First-principles data

## BaMoS4 in I41/a, (001) surface, 12.2 Å film
DFT (PBEsol) results
electron affinity (EA): 4.6 eV

## AlBN2 (010) surface in Pmc2_1, no. 26, 10.0 Å thick film
DFT (PBEsol) results
electron affinity (EA): 3.2 eV

## BaCa2F6 (10-10) surface in P-3m1, no. 164, 3.5 Å thick film
DFT (PBEsol) results
electron affinity (EA): 2.0 eV

## PtS2 (platinum disulfide) in P-3m1, no. 164, sheet, 1-layer-thick film
r2SCAN+rVV10 results
electron affinity (EA): 4.6 eV

## WC-type zirconium monotelluride (11-20) surface, 7.6 Å thick film
DFT (PBEsol) results
electron affinity (EA): 3.8 eV

## BaSeS3 (001) surface in P2_1/m, no. 11, 13.6 Å thick film
PBE+D3(BJ) results
electron affinity (EA): 3.6 eV

## CoSbO4 (110) surface in Imma, no. 74, 4.2 Å thick film
HSE03 results
electron affinity (EA): 4.7 eV

## GeSb2SeTe3 in Cm, no. 8, sheet, 1-layer-thick film
HSE06@PBE results
remark: doubtful
electron affinity (EA): 4.3 eV

## ordered MoS1.5Te0.5, sheet
r2SCAN meta-GGA results
electron affinity (EA): 4.1 eV

## TiGeO4 (100) surface in Cmmm, no. 65, 12.8 Å thick film
r2SCAN+rVV10 results
electron affinity (EA): 6.0 eV

## cubic diamond (carbon), (111) surface plane, 6.2 Å thick hydrogen-passivated film
RPBE+D3 results
electron affinity (EA): 1.0 eV

## β-TaNO in P21/c, (001) surface, 7.7 Å film
AM05 results
electron affinity (EA): 4.8 eV

## PbS, sheet
r2SCAN+rVV10 results
electron affinity (EA): 2.5 eV

## CdI2-type magnesium iodide, sheet, N = 2 layers
PBE+D3 results
electron affinity (EA): 2.8 eV

## ordered Hf0.5Ti0.5S2 (010) surface in Pc, no. 7, 18.6 Å thick film
revPBE results
electron affinity (EA): 5.1 eV

## SnGeSeTe (11-20) surface in R3m, no. 160, 4.2 Å thick film
DFT-LDA results
electron affinity (EA): 4.0 eV

## AgReO4 in I41/a, (001) surface, 14.5 Å film
DFT (PBE) results
electron affinity (EA): 5.0 eV

## ordered AlAs0.5Sb0.5 (11-20) surface in R3m, no. 160, 8.5 Å thick film
DFT (PBEsol) results
electron affinity (EA): 4.2 eV

## NaNCO in R3m, (11-20) surface, 3.5 Å film
DFT (PBEsol) results
electron affinity (EA): 1.6 eV

## rock-salt barium telluride (110) surface, 12.5 Å thick film
DFT (PBE) results
electron affinity (EA): 2.6 eV
experiment: BaTe (cubic, Fm-3m): electron affinity = 1.43 eV (298 K)

## ordered Ga0.5Al0.5Sb (11-20) surface in R3m, no. 160, 8.7 Å thick film
DFT (PBEsol) results
electron affinity (EA): 4.1 eV

## Sb4AsTe4Br, sheet
DFT (PBEsol) results
remark: doubtful
electron affinity (EA): 4.6 eV

## InAlPAs (11-20) surface in R3m, no. 160, 4.1 Å thick film
DFT (PBEsol) results
electron affinity (EA): 3.8 eV

## CsKO (110) surface in F-43m, no. 216, 7.0 Å thick film
DFT-LDA results
electron affinity (EA): 1.6 eV